Computed values

Q: What does PBEsol on HSE06 geometries give for Os on Sn's site in rutile SnO2 [P42/mnm] (charge +3, spin 1/2, about D2h symmetry, nucleus: Sn with 6 O at 2.03 to 2.18 Å, 3.24 Å from the atom with the most spin, mean of 2 alike) (remark: the isotropic part lacks core polarization)?
A: The a$_{iso}$(¹¹⁹Sn) is -873 MHz and the anisotropic ¹¹⁹Sn hyperfine coupling constant b (A∥ = a + 2b) is -27.6 MHz.